Compound	Space group	Functional	Result
Zr3IrGa5	P-62m	r²SCAN	interband contribution to ε2 at 3 eV 19; interband contribution to ε2 at 5 eV 12
CsAgPS3	C2/m	r2SCAN+rVV10 shifted to the HSE06 gap	optical absorption edge at 1 μm⁻¹ (direct transitions only) 3.11 eV; calculated absorption onset relative to the band gap 0.18 eV; optical absorption edge at 10 μm⁻¹ (direct transitions only) 4.11 eV; α_dir(589 nm) 0.00 per μm; ideal PCE at 0.5 μm absorber thickness (direct transitions only) 3.2 %
C₁₂H₁₈Cl₂N₂O₂	No. 2	r2SCAN+rVV10	shortest H–O distance 0.98 Å; shortest C–H distance 1.08 Å; shortest C–N distance 1.35 Å; shortest H–Cl distance 2.18 Å
La2NiRhSi4	Amm2	r²SCAN	bulk modulus 113 GPa